InGaZnO4 in the amorphous phase, O atom (of a hydroxyl; neighbours Zn at 2.04 Å (which has 5 O), Ga at 2.17 Å (6 O), In at 2.32 Å (6 O); H at 0.986 Å; 0.99 Å from the defect) at interstitial H (charge +1; as a hydroxyl; nearest metals Zn at 2.2 Å, In at 2.6 Å, Ga at 2.7 Å, In at 2.8 Å and Ga at 2.9 Å) by HSE06 on r2SCAN geometries (remark: such values missed their lab check; a learned potential made the glass) => ¹⁷O QCC (C_Q) -4.91 MHz, ηQ 0.53